| formula | case | theory | remark | shortest edge of the pseudocubic cell [Å] | middle edge of the pseudocubic cell [Å] | longest edge of the pseudocubic cell [Å] |
|---|---|---|---|---|---|---|
| Pbca-phase Hf₀.₅Zr₀.₅O₂:Ca (Ca on 3.12% of cation sites) with compensating vacancies on 1.56% and further uncompensated vacancies on 1.56% of O sites | stress-free, one quasi-random Zr16Hf15CaO62 cell | PBEsol | not checked against measurements | 5.013 | 5.081 | 5.236 |
| antipolar orthorhombic HfO₂ (space group Pbca) in which yttrium and cerium substitute for 6.25% and 3.12% of the cations, respectively, and 1.56% of the oxygen sites are left empty to compensate | stress-free, one quasi-random Hf29Y2CeO63 cell | LDA | - | 4.982 | 5.041 | 5.192 |
| tetragonal (P42/nmc) ZrO2 | clamped to the polar phase's (001) plane at -1% biaxial strain, in its own lowest orientation | r2SCAN+rVV10 | not checked against measurements | 5.010 | 5.099 | 5.218 |
| Gd-substituted Pbca HfO₂ (antipolar orthorhombic), Gd/(all cations) = 12.5%, compensating O vacancy site fraction = 3.12% | stress-free, one quasi-random Hf28Gd4O62 cell | PBEsol | not checked against measurements | 5.048 | 5.114 | 5.249 |
| O-deficient, Mg-doped monoclinic HfO₂ (P21/c), 3.12% of cation sites holding Mg and 1.56% of O sites empty for charge neutrality | clamped to the polar phase's (001) plane at -3% biaxial strain, in its own lowest orientation, one quasi-random Hf31MgO63 cell | LDA | not checked against measurements | 4.826 | 5.019 | 5.337 |
| tetragonal (P42/nmc) Hf0.5Zr0.5O2 with La on 12.5% of the cation sites and Ta on 12.5% of the cation sites | stress-free, one quasi-random Hf12Zr12La4Ta4O64 cell | r2SCAN+rVV10 | not checked against measurements; the tetragonal cell is distorted, and is tetragonal only on average | 5.159 | 5.173 | 5.206 |
| tetragonal (P42/nmc) ZrO2 with Y on 12.5% of the cation sites and compensating vacancies on 3.12% of the O sites, with the dopants clustered on neighbouring sites | stress-free, Zr28Y4O62 cell | HSE06 | not checked against measurements | 5.113 | 5.114 | 5.169 |
| O-deficient, Er-doped monoclinic Hf₀.₅Zr₀.₅O₂ (P21/c), 18.8% of cation sites holding Er and 4.69% of O sites empty for charge neutrality | stress-free, one quasi-random Hf13Zr13Er6O61 cell | HSE06 | not checked against measurements | 5.204 | 5.214 | 5.346 |
| Ti-substituted Pbca ZrO₂ (antipolar orthorhombic), Ti/(all cations) = 6.25% | clamped to the polar phase's (001) plane at -3% biaxial strain, in its own lowest orientation, one quasi-random Zr30Ti2O64 cell | r2SCAN | not checked against measurements | 4.901 | 5.129 | 5.287 |
| monoclinic (P21/c) HfO2 with Si on 18.8% of the cation sites | stress-free, one quasi-random Hf26Si6O64 cell | r2SCAN | not checked against measurements; the monoclinic phase is strongly distorted | 5.014 | 5.049 | 5.316 |
| monoclinic (P21/c) HfO2 with Gd on 6.25% of the cation sites and F on 3.12% of the anion sites | stress-free, one quasi-random Hf30Gd2O62F2 cell | HSE06 | not checked against measurements | 5.164 | 5.193 | 5.330 |
| O-deficient, Ga-doped monoclinic ZrO₂ (P21/c), 6.25% of cation sites holding Ga and 1.56% of O sites empty for charge neutrality | clamped to the polar phase's (111) plane at +1% biaxial strain, in its own lowest orientation, one quasi-random Zr30Ga2O63 cell | r2SCAN+rVV10 | not checked against measurements | 4.951 | 5.110 | 5.282 |
| Sr-doped, O-deficient tetragonal HfO₂ (P42/nmc) with Sr on 3.12% of cation sites and compensating vacancies on 1.56% of O sites | clamped to the polar phase's (001) plane at -3% biaxial strain, in its own lowest orientation, one quasi-random Hf31SrO63 cell | r2SCAN+rVV10 | not checked against measurements; the tetragonal cell is distorted, and is tetragonal only on average | 4.872 | 5.086 | 5.249 |
| monoclinic (P21/c) Hf0.5Zr0.5O2 with La on 6.25% of the cation sites, Al on 6.25% of the cation sites and compensating vacancies on 3.12% of the O sites | stress-free, one quasi-random Hf14Zr14La2Al2O62 cell | r2SCAN+rVV10 | not checked against measurements | 5.118 | 5.199 | 5.287 |
| Sm-doped, O-deficient tetragonal ZrO₂ (P42/nmc) with Sm on 6.25% of cation sites and compensating vacancies on 1.56% of O sites | stress-free, one quasi-random Zr30Sm2O63 cell | r2SCAN | not checked against measurements | 5.117 | 5.126 | 5.216 |
| B-substituted Pbca Hf₀.₅Zr₀.₅O₂ (antipolar orthorhombic), B/(all cations) = 6.25%, compensating O vacancy site fraction = 1.56% | stress-free, one quasi-random Hf15Zr15B2O63 cell | r2SCAN | not checked against measurements | 5.060 | 5.062 | 5.233 |